First-principles data

amorphous In-Ga oxide (In:Ga = 1:5), O atom (bonded to 3 Ga; 3.07 Å from the defect) at an O vacancy holding one H (charge -1; as H on metal; the missing O was bonded to 3 Ga; nearest metals Ga at 1.6 Å, Ga at 1.8 Å, Ga at 2.5 Å, Ga at 3.4 Å and Ga at 3.6 Å) / r2SCAN (remark: not checked against measurements; a learned potential made the glass; metals trap two of the electrons, and in HSE06 such forms are almost never as stable as charge +1; without the cell's charged background, about 0.2 eV higher per unit of positive charge; with the core hole its sign may differ) / initial-state O 1s core-level binding energy shift relative to the O average in the defect-free film: 0.13 eV / initial-state ΔBE(O 1s) vs. the same atom without the defect: -0.24 eV
In2O3 with an amorphous structure, O atom (bonded to 4 In; 2.84 Å from the defect) at an O vacancy (charge +2; the missing O was bonded to 4 In; nearest metals In at 2.1 Å, In at 2.3 Å, In at 2.6 Å, In at 2.7 Å and In at 3.3 Å) / r2SCAN (remark: not checked against measurements; a learned potential made the glass; without the cell's charged background, about 0.2 eV higher per unit of positive charge; with the core hole its sign may differ) / initial-state O 1s core-level binding energy shift relative to the O average in the defect-free film: 0.20 eV / initial-state ΔBE(O 1s) vs. the same atom without the defect: 0.20 eV
amorphous ternary oxide containing indium and zinc in a mole ratio of 5 to 1, O atom (bonded to 2 In and 1 Zn; to 2 In and 2 Zn without the defect; 1.55 Å from the defect) at an O vacancy holding two H (charge +2; as one H on metal and a hydroxyl; the missing O was bonded to 2 In and 1 Zn; nearest metals Zn at 1.9 Å, In at 2.3 Å, In at 2.5 Å, Zn at 2.7 Å and In at 3.4 Å) / r2SCAN (remark: not checked against measurements; a learned potential made the glass; without the cell's charged background, about 0.2 eV higher per unit of positive charge; with the core hole its sign may differ) / initial-state O 1s core-level binding energy shift relative to the O average in the defect-free film: -0.09 eV / initial-state ΔBE(O 1s) vs. the same atom without the defect: 0.17 eV
a-InGaZnO (In:Ga:Zn = 10:1:1), O atom (bonded to 2 In and 1 Ga; 3.84 Å from the defect) at an O vacancy holding one H (charge -1; as H on metal; the missing O was bonded to 4 In; nearest metals In at 2.0 Å, In at 2.4 Å, Zn at 2.6 Å, In at 2.8 Å and In at 2.8 Å) / r2SCAN (remark: not checked against measurements; a learned potential made the glass; it may ionize in a larger cell; metals trap two of the electrons, and in HSE06 such forms are almost never as stable as charge +1; includes a lasting rearrangement of the glass; without the cell's charged background, about 0.2 eV higher per unit of positive charge; with the core hole its sign may differ) / initial-state O 1s core-level binding energy shift relative to the O average in the defect-free film: -0.25 eV / initial-state ΔBE(O 1s) vs. the same atom without the defect: 0.18 eV
amorphous ternary oxide containing indium and zinc in a mole ratio of 1 to 1, O atom (bonded to 3 In and 1 Zn; 2.93 Å from the defect) at an O vacancy holding two H (charge +2; as one H on metal and a hydroxyl; the missing O was bonded to 2 In and 2 Zn; nearest metals Zn at 1.9 Å, In at 2.1 Å, Zn at 2.6 Å, In at 3.0 Å and In at 3.6 Å) / r2SCAN (remark: not checked against measurements; a learned potential made the glass; without the cell's charged background, about 0.2 eV higher per unit of positive charge; with the core hole its sign may differ) / initial-state O 1s core-level binding energy shift relative to the O average in the defect-free film: -0.03 eV / initial-state ΔBE(O 1s) vs. the same atom without the defect: -0.01 eV
amorphous ternary oxide containing gallium and zinc in a mole ratio of 2 to 1, O atom (bonded to 1 Ga and 2 Zn; 3.53 Å from the defect) at an O vacancy holding two H (charge +2; as one H on metal and a hydroxyl; the missing O was bonded to 2 Ga and 2 Zn; nearest metals Ga at 1.7 Å, Ga at 2.3 Å, Zn at 2.4 Å, Zn at 2.5 Å and Ga at 3.5 Å) / r2SCAN (remark: not checked against measurements; a learned potential made the glass; without the cell's charged background, about 0.2 eV higher per unit of positive charge; with the core hole its sign may differ) / initial-state O 1s core-level binding energy shift relative to the O average in the defect-free film: -0.55 eV / initial-state ΔBE(O 1s) vs. the same atom without the defect: 0.05 eV
a-InGaZnO (In:Ga:Zn = 2:1:3), O atom (bonded to 1 In and 3 Zn; 2.65 Å from the defect) at an O vacancy holding one H (charge -1; as H on metal; the missing O was bonded to 2 In and 2 Zn; nearest metals Zn at 1.7 Å, In at 1.8 Å, Zn at 2.0 Å, In at 2.4 Å and In at 3.5 Å) / r2SCAN (remark: not checked against measurements; a learned potential made the glass; it may ionize in a larger cell; metals trap two of the electrons, and in HSE06 such forms are almost never as stable as charge +1; without the cell's charged background, about 0.2 eV higher per unit of positive charge; with the core hole its sign may differ) / initial-state O 1s core-level binding energy shift relative to the O average in the defect-free film: 0.16 eV / initial-state ΔBE(O 1s) vs. the same atom without the defect: 0.02 eV
a-InGaZnO (In:Ga:Zn = 3:2:1), O atom (bonded to 4 In; 3.54 Å from the defect) at interstitial H (charge +1; as a hydroxyl; nearest metals Ga at 2.5 Å, In at 2.7 Å, Zn at 2.8 Å, Ga at 3.1 Å and In at 3.1 Å) / r2SCAN (remark: not checked against measurements; a learned potential made the glass; includes a lasting rearrangement of the glass; without the cell's charged background, about 0.2 eV higher per unit of positive charge; with the core hole its sign may differ) / initial-state O 1s core-level binding energy shift relative to the O average in the defect-free film: 0.22 eV / initial-state ΔBE(O 1s) vs. the same atom without the defect: -0.06 eV
amorphous InGaZnO4 of low density (5.53 g/cm³), O atom (neighbours Ga at 1.91 Å (which has 4 O), Zn at 1.98 Å (4 O), Zn at 2.12 Å (4 O), Zn at 2.13 Å (5 O); 2.46 Å from the defect) at an O vacancy (charge +2; the missing O was bonded to 1 In, 1 Ga and 2 Zn; nearest metals Zn at 1.5 Å, Ga at 2.3 Å, In at 2.4 Å, Ga at 3.2 Å and Zn at 3.3 Å) / r2SCAN (remark: not checked against measurements; a learned potential made the glass; without the cell's charged background, about 0.2 eV higher per unit of positive charge; with the core hole its sign may differ) / initial-state O 1s core-level binding energy shift relative to the O average in the defect-free film: 0.50 eV / initial-state ΔBE(O 1s) vs. the same atom without the defect: 0.89 eV
amorphous ternary oxide containing indium and zinc in a mole ratio of 1 to 2, O atom (bonded to 1 In and 3 Zn; 3.91 Å from the defect) at interstitial H (charge -1; as a hydroxyl; nearest metals Zn at 2.3 Å, In at 2.4 Å, Zn at 2.5 Å, Zn at 2.6 Å and In at 3.1 Å) / r2SCAN (remark: not checked against measurements; a learned potential made the glass; it may ionize in a larger cell; metals trap two of the electrons, and in HSE06 such forms are almost never as stable as charge +1; includes a lasting rearrangement of the glass; without the cell's charged background, about 0.2 eV higher per unit of positive charge; with the core hole its sign may differ) / initial-state O 1s core-level binding energy shift relative to the O average in the defect-free film: 0.10 eV / initial-state ΔBE(O 1s) vs. the same atom without the defect: -0.06 eV
a-InGaZnO (In:Ga:Zn = 1:3:6), O atom (bonded to 1 Ga and 2 Zn; 2.71 Å from the defect) at an O vacancy holding two H (charge 0; as two H on metals; the missing O was bonded to 2 Ga and 1 Zn; nearest metals Ga at 1.8 Å, Ga at 1.9 Å, Zn at 2.5 Å, Ga at 2.6 Å and Zn at 3.2 Å) / r2SCAN (remark: not checked against measurements; a learned potential made the glass; with the core hole its sign may differ) / initial-state O 1s core-level binding energy shift relative to the O average in the defect-free film: -0.19 eV / initial-state ΔBE(O 1s) vs. the same atom without the defect: -0.01 eV
a-InGaZnO (In:Ga:Zn = 1:4:1), O atom (bonded to 2 In and 1 Ga; 2.75 Å from the defect) at an O vacancy (charge 0; the missing O was bonded to 3 Ga; nearest metals Ga at 1.2 Å, Ga at 1.7 Å, Ga at 3.0 Å, Zn at 3.1 Å and Ga at 3.5 Å) / r2SCAN (remark: not checked against measurements; a learned potential made the glass; with the core hole its sign may differ) / initial-state O 1s core-level binding energy shift relative to the O average in the defect-free film: -0.39 eV / initial-state ΔBE(O 1s) vs. the same atom without the defect: 0.16 eV